Computed values

crystal & space group & system & functional & result \\
\hline
2H-TaS2 & P63/mmc & +2.4% uniaxial strain along [1-100] & optB88-vdW & near-Fermi-level density of states (DOS, window half-width ≈ 0.2 eV) 0.832 states/eV per atom; E(ε) − E(0) 6.250 meV atom⁻¹; uniaxial normal stress (compression negative) 4.129 GPa \\
Ba2SrCaP2O & Cmme & - & DFT-PBEsol & reciprocal of the direction-averaged inverse hole effective mass 0.245 m₀; ΔE relative to the Immm configuration -7.677 meV atom⁻¹ \\